DFT results

[MVS] rhombohedral rubidium hydrosulfide (R3m): calculated minimum direct energy gap = 4.165 eV
[HSE12] (11-20) hexagonal dipotassium ditelluride surface (P63/mmc), 8.3 Å thick layer: conduction band minimum below the vacuum level = 2.63 eV
[PBEsol] Ti2Co (I4/mmm): length of lattice vector a = 2.953 Å, length of lattice vector c = 9.454 Å, D_calc = 6.231 g/cm^3, nearest-neighbor distance averaged over all atoms = 2.555 Å, shortest interatomic distance = 2.555 Å
[vdW-DF2] (110) orthorhombic TaCo surface (Cmcm), 8.5 Å thick layer: calculated E_gap = 0.00 eV